formula  symmetry  case  functional  remark  calculated E_gap [eV]  experimental value
TiCo2Al2  I4/mmm  at 2 GPa  HSE06  doubtful: it relaxed to a cell whose proportions differ from the given one's by over 8%  0.00  -
B4PAsSb2  Pmm2  -  LDA  -  0.24  -
Cd2SeTe  P-4m2  -  HSE06  -  1.32  -
BaYCuSe3  Cmcm  -3% (001) biaxial strain, out-of-plane dimension fixed  HSE06  -  1.62  -
MgZrZn2  P4/mmm  -  r2SCAN+SOC  -  0.00  -
Ta2ZrTiN4  Cmmm  -  HSE06  -  0.00  -
Sn7C  Cm  -  HSE06  -  0.00  -
LiBSe2  I-42d  -  LDA  -  2.05  -
Cs5CuSbAs  R3m  -  HSE06  -  1.38  -
Au3Cu  I4/mmm  -  r²SCAN  -  0.00  Au3Cu (ordered L1_2, Pm-3m): band gap = 0 eV (metallic, no gap)
MgCdZnS3  R3m  -1% uniaxial strain along [11-20]  HSE12s  -  2.95  -
Cs2KMoBr3F3  Fmm2  -  r2SCAN+D3(BJ)-ATM  -  1.95  -
ScPdP  F-43m  -  HSE06  -  0.95  -
BeCd2Te3  Cmc21  on the lattice of BeHg2Te3  PBEsol+D3  -  1.29  -
cadmium oxide  I4/m  +1.2% axial strain in the [100] direction  GGA-PBEsol  -  0.24  unstrained CdO (Fm-3m): optical gap = 2.1 eV (mostly optical gaps, may exceed electronic gap)
Li3Sr3P2Sb  P-62m  -  evGW0@r2SCAN  -  2.20  -
LaH2I  R-3m  sheared by +1.5% between the [11-20] and [1-100] axes  r2SCAN+D3(BJ)  -  2.58  -
Cu2SnTe3  Imm2  (001) plane strained biaxially by +0.8%  HSE12s  doubtful  0.34  -
AgCu2AsO4  I-42m  -  HSE06  doubtful: it relaxed to a cell whose proportions differ from the given one's by over 8%  0.47  -
In2Ga2As3P  C2  -  r2SCANh  -  1.13  -
Hf2VTiN4  Pmm2  -  HSE06  -  0.00  -
Sr2TiPbO6  Fm-3m  lattice parameters set to Ba2TiPbO6 values  mBEEF  -  1.65  -
ordered KSe0.5S0.5  P63mc  (0001) plane strained biaxially by +1.5%  HSE06  -  2.19  -
Cu2Al2S2TeSe  P1  -  B3PW91  -  2.65  -
Mg3Zn4O7  R3m  (0001) plane strained biaxially by +3%  HISS  -  3.81  -
CdHg2ZnTe4  Pmm2  -  mBEEF  -  0.23  -
Al6As5Sb  P3m1  -  M06-2X  -  3.38  -
BaSrCa2O4  Cmmm  -  TPSS  -  2.75  -
Al2In3N5  Imm2  -  HSE06  -  1.79  Al0.40In0.60N (alloy, P63mc): optical gap = 2.3 eV (film, 298 K, apparent gap, high residual carrier concentration, optical transmittance)
1T-HfS2  P-3m1  +1.5% biaxial strain in the (0001) plane  PBE0  -  2.78  unstrained HfS2 (P-3m1): band gap = 1.9 eV
HfZrGe2O8  I-4m2  -1.5% biaxial strain in the (100) plane  GGA-PBEsol  -  4.44  -
InSb2S  P-1  -  MVS  -  0.00  -